Calculated properties

1. monoclinic Sr₃Mg₂CoO₆ (C2): MACE-MPA-0 (machine-learned potential) modulus of rigidity (Hill average) 32.04 GPa, VRH Young's modulus 85.01 GPa, Γ-point frequency of the computational cell's topmost phonon branch 587.8 cm-1, energy of mixing ΔE_mix (reference states: SrMgO₂ and SrCoO₂, both in space group P3121) 12.63 meV/atom, ν (Hill average) 0.327, polycrystalline longitudinal sound velocity 5.513 km/s